DFT results

CuGaSb (space group I4mm) by r²SCAN+D3(BJ) → atomic volume 18.6 A^3/atom
Hf2N2Se (space group Immm) by DFT-HSE06 → atomic volume 17.3 A^3/atom
Ga$_3$BP$_4$ (space group I$\bar{4}$2m, No. 121), atomic ordering with I$\bar{4}$2m symmetry by DFT-r2SCAN → atomic volume 17.8 A^3/atom
Mg$_3$ZnSeS$_2$Te (space group Pmm2, No. 25), Pmm2 atomic arrangement with 29% mixed pairs by PET-OMat-S (machine-learned potential) → atomic volume 25.7 A^3/atom